oxygen on a monolayer of V on V on Fe(110) at -4.9% strain
functional: PET-MAD (a learned potential)
O adsorption energy at 1/4 ML: -5.99 eV
O adsorption energy from 1/4 to 1/2 ML: -3.86 eV
O adsorption energy from 1/2 to 1 ML: -2.28 eV
upright O vibration at 1/4 ML: 600 cm⁻¹

Σ5 (310) boundary in rhodium
functional: PET-MAD (a learned potential)
boundary energy: 1.35 J/m²
excess volume: 0.329 Å

Ru (10-13) GB with S at both interstitial site 1 and the large-volume substitutional site
functional: LDA (Quantum ESPRESSO, on a learned potential's structure)
segregation energy per defect: -1.47 eV
boundary energy: -1.27 J/m²

O on W(110) under -4.9% strain
functional: PET-MAD (a learned potential)
O adsorption energy at 1/4 ML: -4.66 eV
O adsorption energy from 1/4 to 1/2 ML: -4.78 eV
O adsorption energy from 1/2 to 1 ML: -4.17 eV
upright O vibration at 1/4 ML: 544 cm⁻¹

a Σ19(331) grain boundary in Cu
functional: r2SCAN (CP2K, on a learned potential's structure)
specific resistance: 0.201 fΩ m²

Al(OH) insertion step at the H3Si–SiH3 bond
functional: CCSD(T) (PySCF, basis: jun-cc-pV(T+d)Z)
insertion barrier: 146.25 kJ/mol
reaction energy: -61.99 kJ/mol
singlet-triplet gap of the attacker: 290.40 kJ/mol

O2 on the nickel (111) surface at an oxygen coverage of 3/8 monolayer (oxygen placed away from the pair)
functional: the mean of r2SCAN and BEEF-vdW
O2 dissociation barrier: 0.00 eV
O2 dissociative adsorption energy: -1.70 eV
work function before O2 arrives: 6.41 eV

sulfur dopant replacing silicon at film site 3, next to 7 Ti and 1 Si atoms, in sample 7 of an amorphous Ti0.50Si0.50 contact to silicon
functional: PET-MAD (a learned potential, unrelaxed)
segregation energy from the bulk: -1.80 eV

B-on-Si defect in atomic layer 4 (site 1, next to 4 Si atoms) of the Si/amorphous Ti0.50Si0.50 junction, sample 26
functional: a tunnelling model on r2SCAN (VASP, relaxed)
log10 of the contact resistivity in Ω cm²: -9.16

O/Co(1 ML)/Re(0001) (ε = -4.8%)
functional: BEEF-vdW (Quantum ESPRESSO)
O adsorption energy at 1/4 ML: -2.86 eV
O adsorption energy from 1/4 to 1/2 ML: -2.07 eV
change in work function at 1/4 ML: 0.89 eV

C migrating along the Si⁰–Si³⁺–O path at the Si(110)/SiO2 interface (model A, entry 62, Si–Si distance 2.34 Å, Si–O–Si angle 150°) under -3.5% strain
functional: hybrid DFT (HSE06)
energy change in the hop: 3.58 eV
migration barrier: 3.63 eV

O/Pd(1 ML)/Au(111) (3 L O2 dosed at 350 K)
functional: r2SCAN (VASP)
adsorption energy of the last O atoms: -1.59 eV
mean O adsorption energy: -1.55 eV